compound  symmetry  theory  result
Ba$_2$IrO$_6$  Fm-3m  DFT (r2SCAN)  bulk modulus 64 GPa
Y$_2$Co$_2$Sn  Cmmm  DFT (r2SCAN)  average atomic basin volume of yttrium from Bader analysis 16.1 Å^3; average atomic basin volume of cobalt from Bader analysis 19.1 Å^3; average atomic basin volume of tin from Bader analysis 34.0 Å^3